Calculated properties

Task: estimate the HSE06 + transition-state theory with a kT/h prefactor result for regular Zn-O bond near the a-Al2O3/a-InGa3Zn2O8 interface (0.5 Å into the amorphous InGa3Zn2O8 from interface 2, total charge 0, reaction: Zn-O + H2 → Zn-H + H-O) (remark: one path at one site in one model; the H2 is bound to the site; not checked against measurements).
Answer: log10 of the zero-point-corrected reverse rate per second (at 125 °C) 10.6 and log10 of the zero-point-corrected reverse rate per second (at 400 °C) 11.7

Task: estimate the HSE06-D3(BJ)//r²SCAN+rVV10 result for the reaction Br* + H* → HBr(g) (recombinative desorption) at the two atoms of one dimer (Si-Br and Si-H) on otherwise Cl-covered Si(001)-2×1 (2.36 nm² cell) (remark: its k-points omit Γ, so the gap may be too wide; the saddle may be that of another motion).
Answer: calculated gap of the thin slab with its surface states (at the transition state) 1.86 eV

Q: What does r²SCAN+rVV10//rev-vdW-DF2 give for the decomposition of surface-bound CH3CH2OH to surface-bound CH3CHOH and H on Rh(111) with 6.0 coadsorbed Cl atoms per nm² (lateral cell area: 1.01 nm²) (remark: the same calculation in rev-vdW-DF2 missed its lab check on clean surfaces' barriers; the slab's lower magnetic state isn't used)?
A: The activation barrier from the adsorbed reactant is 0.82 eV, the reverse activation barrier from the separately adsorbed products is 0.59 eV and the energy of the transition state less that on the clean surface, both relative to the gas is 0.00 eV.

Q: What does LAK give for RuTaP (Pnma, no. 62) (r²SCAN meta-GGA geometry, axes labelled c, a, b from longest to shortest)?
A: The mean Fermi velocity is 3.57 ×10⁵ m/s.

Task: estimate the rev-vdW-DF2 result for SiFN(CH3)2/NiSi2(111) (Si-terminated) (remark: this method missed its lab check).
Answer: formation energy (against CH4(g), NH3(g), SiH4(g), HF(g) and H2(g)) -0.53 eV

Task: estimate the PBEsol on HSE06 geometries result for N on O's site in InGaZnO4 (P2/m) (Ga and Zn ordered in rows, charge 0, spin 1/2, on the O site with 2 Ga and 2 Zn at a mean 2.03 Å, about Cs symmetry, nucleus: N with 2 Ga at 1.92 Å and 1 Zn at 1.98 Å, part of the defect and with the most spin).
Answer: isotropic ¹⁴N hyperfine coupling a 24.0 MHz, axial ¹⁴N hyperfine coupling b (A∥ = a + 2b) 33.9 MHz, quadrupole coupling eQVzz/h of ¹⁴N 3.67 MHz and net spin on the atom (in its Voronoi cell) 0.730 electrons

Q: What does rev-vdW-DF2//r²SCAN+rVV10 give for the reaction Ru(tmm)(CO)3 → Ru(tmm)(CO)2* + CO* (Ru(tmm)(CO)3 = tricarbonyl(trimethylenemethane)ruthenium) at a full inhibitor layer of methanethiol (bound by MeSH → CH3S* + ½ H2; 6.3 per nm²), less one molecule per cell, on pristine Ru(0001) (slab cell with a surface area of 1.57 nm²) (remark: not checked against measurements; the inhibitors move aside, over an unknown barrier; the top may be a constrained point on the way into the layer)?
A: The transition-state energy (relative to the separated reactants) is 0.90 eV and the shift of the transition-state energy by the inhibitor (inhibited less uninhibited surface, each at its best site) is 4.24 eV.

Q: What does HISS give for the O-site F dopant in amorphous InGaZnO (In/Ga/Zn = 4/2/3) (O position with an original first shell of Ga at 1.83 Å, Zn at 2.03 Å and In at 2.18 Å, EC − EF = 0, w.r.t. ½F2 and ½O2) (remark: a learned potential made the glass; not checked against measurements; one site in one model)?
A: The formation energy (charge +1) is -0.82 eV and the formation energy (charge -1) is 0.95 eV.